An ordered alloy with Ag substituting for 1 of 16 Ru atoms in ruthenium (P63/mmc, No. 194) (charge-neutral Ru15Ag cell with P-6m2 symmetry, under [0001] uniaxial tensile stress, remaining stresses zero) was studied in DFT-r2SCAN (remark: run without spin, though a magnetic state lies lower at the highest stress), where its bond length d of the most stretched Ru–Ru pair at a tensile strain of 0% equals 2.651 Å, its bond length d of the most stretched Ru–Ru pair at a tensile strain of 1% equals 2.666 Å, its bond length d of the most stretched Ru–Ru pair at a tensile strain of 2.5% equals 2.690 Å, its bond length d of the most stretched Ru–Ru pair at a tensile strain of 5% equals 2.738 Å, its bond length d of the most stretched Ru–Ru pair at a tensile strain of 7.5% equals 2.816 Å and its bond length d of the most stretched Ru–Ru pair at a tensile strain of 8.8% equals 2.872 Å.